* Ag3Te2 (P-3m1): DFT-HSE06 lowest optical-branch frequency at the BZ center (negative for an imaginary mode) 63.97 1/cm
* In4SSe3Te2 (R3m), using the Sb4SSe3Te2 cell parameters: rVV10 lowest optical-branch frequency at the BZ center (negative for an imaginary mode) -73.96 1/cm
* CsYIn2I4Br2 (P1), +2% uniaxial strain along [001], other dimensions held: DFT-r2SCAN lowest optical-branch frequency at the BZ center (negative for an imaginary mode) 24.50 1/cm, mean long-wavelength refractive index 1.942
* In2Al2NSb3 (Amm2): DFT (LDA) lowest optical-branch frequency at the BZ center (negative for an imaginary mode) 13.53 1/cm